Calculated properties

barium zirconium titanium oxide (Ba2ZrTiO6) (P4mm)
functional: LDA
remark: doubtful: it includes the strain energy of another functional's geometry
energy relative to the P4/mmm structure: 0.29 meV/atom

Ca2ZrTiO6 (Amm2)
functional: rigid-ion Morse (force field)
remark: doubtful: it relaxed to a cell whose proportions differ from the given one's by over 8%
energy relative to the P4/mmm structure: -0.04 meV/atom